Calculated properties

According to RPBE + transition-state theory with a kT/h prefactor, an O vacancy in the interface region of SiO<sub>2</sub> on Si(001), model 3 (0.1 Å into the amorphous SiO2 from interface 1, total charge 0, reaction: Si-Si + NH3 → Si-NH2 + H-Si) (remark: one path at one site in one model; the bonds that change differ from those named; not checked against measurements) has a log10 of the forward rate constant (s⁻¹) from the ZPE-corrected barrier at 125 °C of -10.4, a log10 of the forward rate constant (s⁻¹) from the ZPE-corrected barrier at 400 °C of -0.7, a zero-point-corrected log10 of the reverse reaction rate in s⁻¹ at 125 °C of -12.7 and a zero-point-corrected log10 of the reverse reaction rate in s⁻¹ at 400 °C of -2.0.
At the r2SCAN+rVV10//rev-vdW-DF2 level, H2O2 adsorbed on Rh(111) precovered with 1.9 acac per nm² (1.57 nm² cell, acac: acetylacetonate) (remark: the same calculation in rev-vdW-DF2 missed its lab check on clean surfaces; an adsorbed state may be short-lived; the slab's lower magnetic state isn't used) shows an E<sub>ad</sub> (negative = bound) of -1.03 eV.
According to DD-PBE0 on HSE06 geometries, the Ti<sub>Si</sub>–F<sub>C</sub> center in 4H-silicon carbide (4H polytype, charge 0, spin 1/2, on the hexagonal site of Si and the quasi-cubic site of C, about Cs symmetry, nucleus: Si with 4 C at 1.87 to 1.90 Å, 3.25 Å from the atom with the most spin, mean of 2 alike) has a spin-up minus spin-down electron count in the atom's Voronoi cell of 0.002 electrons.
At the PBEsol ΔSCF on r2SCAN+rVV10 geometries level, a C atom (in C5H7CuO2; bonded to O and 2 C; one of 2 alike) of the adsorbed product of the step Si-H* + Cu(acac)2 → Si-Cu(acac)* + Hacac on Si(100)-(2×1), with one H on each dimer atom (coverage 0.85 per nm²) (remark: its lab check passed, but had no case like this; the product may have lower forms; less sure, as electrons probably drifted into a level that the hole pulls down) shows a binding energy E<sub>b</sub> of the carbon 1s level with respect to the vacuum level of the surface without adsorbates (calibrated to one measured line) of 291.09 eV.
According to LDA on r2SCAN+rVV10 geometries, a free-standing Hf<sub>0.5</sub>Zr<sub>0.5</sub>O<sub>2</sub> slab (parent phase: monoclinic P21/c, orientation: (001), cation layers: 6) (Hf and Zr in alternate planes, 2×1 cell, bare, doped with 2 La for Hf and 1 O vacancy per 53 Å² cell, dopants in the middle layers) (remark: not checked against measurements; its sign can depend on which middle layer the dopants took) has a dopant-induced change in the vacuum energy difference across the slab (surface with higher E<sub>vac</sub> before doping minus the opposite surface) of -0.21 eV.
At the PBEsol on HSE06 geometries level, the V<sub>Ga</sub>–Se<sub>As</sub> center in zinc-blende gallium arsenide (space group F-43m) (net charge 0, S = 1 spin state, roughly Cs-symmetric) (remark: the ground state is unsure) shows a sum of As atomic spin populations of 1.63 electrons, a sum of Ga atomic spin populations of 0.35 electrons and a sum of Se atomic spin populations of 0.02 electrons.
At the PBEsol ΔSCF on r2SCAN+rVV10 geometries level, a C atom (in C10H29N5Ta; bonded to 3 H and N; C-N 1.51 Å; one of 2 alike) of reacted Ta(NMe2)5 (split into C8H23N4Ta (on N and Si), H (on N) and C2H6N (on Si)) on clean β-Si<sub>3</sub>N<sub>4</sub>(0001) surface (areal coverage of 0.67 per square nanometer) (remark: its lab check passed, but had no case like this; the surface is metastable, as it has a lower form; other products may be lower) shows a binding energy E<sub>b</sub> of the carbon 1s level with respect to the vacuum level of the surface without adsorbates (calibrated to one measured line) of 290.34 eV.
According to r2SCAN ΔSCF, a Zn atom (neighbours O at 1.86, 1.93, 2.05 and 2.08 Å; nearest metal In at 2.84 Å; 2.71 Å from the defect) at an O vacancy (charge +2; the missing O was bonded to 2 Ga and 2 Zn; nearest metals Ga at 1.7 Å, Zn at 2.1 Å, Ga at 2.5 Å, Zn at 2.7 Å and Ga at 3.1 Å) in amorphous InGaZnO4 of low density (4.75 g/cm³) (remark: not checked against measurements; a learned potential made the glass; includes a lasting rearrangement of the glass; without the cell's charged background, about 0.2 eV higher per unit of positive charge) has a core-electron binding energy shift ΔCEBE of Zn 2p from the Zn mean in the defect-free film of 0.25 eV.
According to optB86b-vdW, a bilayer of PtSSe (Se-Pt-S from the bottom) on HfS2 in AbC BcA stacking (sites lettered from the bottom, anions in capitals, strained to a common lattice) (remark: not checked against measurements) has a valence band edge referenced to the upper vacuum level of -6.511 eV and an E<sub>CBM</sub> − E<sub>vac</sub> (top side) of -5.974 eV.
According to a collision-limit estimate on CCSD(T)//PBE0-D3(BJ), the gas-phase reaction MoCl4(NCMe)2 → MoCl3(NCMe)2 + Cl (NCMe: acetonitrile) (remark: not checked against measurements; a ground state's spin is unsure) has a log10 of an upper bound on the high-pressure rate constant in s⁻¹ at 200 °C of -12.4, a log10 of an upper bound on the high-pressure rate constant in s⁻¹ at 300 °C of -7.2 and a log10 of an upper bound on the high-pressure rate constant in s⁻¹ at 400 °C of -3.6.
At the rev-vdW-DF2 level, dissociation of adsorbed Ni(CH<sub>2</sub>CHCH<sub>2</sub>)<sub>2</sub> into adsorbed Ni(CH<sub>2</sub>CHCH<sub>2</sub>)(CH<sub>2</sub>CCH<sub>2</sub>) and adsorbed H on Ni-terminated δ-Ni<sub>2</sub>Si(100), axes ordered b < a < c, at a CH<sub>2</sub>CHCH<sub>2</sub> precoverage of 2.9 nm⁻² (supercell area of 1.05 nm²) (remark: this method missed its lab check on clean surfaces' barriers; the layer rearranges into a higher form than its reference, and a lower one may exist; it binds differently on the clean surface) shows a change in transition-state energy from the clean surface, with both energies relative to the gas of 2.46 eV.
At the r2SCAN + Landauer transport level, Co at the coherent twin boundary of a Σ3 (111)[1-10] symmetric tilt bicrystal of fcc Ir (substitutional at Ir site, 1.3 solute atoms/nm²) (remark: this method missed its lab check on pure metals' clean boundaries; the functionals differ widely on the added resistance; what a magnetic solute adds depends strongly on the functional; may not be converged) shows a spin-up resistance-area product of 0.386 fΩ m² and a RA_↓ of 0.265 fΩ m².
At the DFT (r2SCAN) level, an In atom (bonded to 5 O; 3.43 Å from the defect) at interstitial H (charge -1; as H on metal; nearest metals In at 1.9 Å, In at 2.7 Å, In at 2.9 Å, In at 3.1 Å and In at 3.2 Å) in In<sub>2</sub>O<sub>3</sub> with an amorphous structure (remark: not checked against measurements; a learned potential made the glass; usually not the lowest form at this charge; without the cell's charged background, about 0.2 eV higher per unit of positive charge; with the core hole its sign may differ) shows an In 1s binding energy shift without final-state effects, relative to the In average in the defect-free film of 0.11 eV and an In 1s BE shift (initial state only, same atom, defective minus pristine) of 0.03 eV.
According to PBE0-D3(BJ)/SMD//B3LYP-D4, the aqueous cleavage of the Ge-O bond of Ge(OH)3-OGe(OH)3 (a cluster model of GeO2) by HF (2 further explicit waters, etchant at 1 mol/L, associative path) (remark: this method missed its lab check) has a free energy of the pre-reaction complex with respect to the isolated reactants at 25 °C of 9.5 kJ mol⁻¹, a free energy of TS1 (Ge–F formation with H transfer) relative to the isolated reactants at 25 °C of 40.3 kJ mol⁻¹, a G(first intermediate, adduct) − G(separated reactants) at 25 °C of 24.8 kJ mol⁻¹, a Gibbs free energy of the second intermediate (adduct) relative to the separated reactants at 25 °C of 16.7 kJ mol⁻¹ and a Gibbs energy ΔG of the post-reactive complex relative to the reactants at infinite separation (25 °C) of 10.6 kJ mol⁻¹.
According to HISS, a Ge dangling bond (backed by two Ge and one Si) with added OH near the interface of SiO2 on relaxed Si0.25Ge0.75(001) (0.5 Å from interface 2 on the Si<sub>0.25</sub>Ge<sub>0.75</sub> side) (remark: one site in one model; the site was built around H, so may be tight; a lower structure may be missing; the passivant doesn't stay bonded at the defect; the defect moves or rebonds away from this site; its rebonding leaves an atom further out short of a bond; its depth differs with its charge; not checked against measurements) has an OH binding energy (positive = bound) vs. the free radical, charge state -1 before and after of 2.46 eV.
At the r2SCAN+rVV10//rev-vdW-DF2 level, the reaction SiH2I2* → SiH2I* + I* on Si-terminated Mo3Si(110) precovered with 5.9 I per nm² (1.35 nm² cell) (remark: not checked against measurements) shows an energy change of the surface reaction, each species adsorbed on its own of 1.37 eV.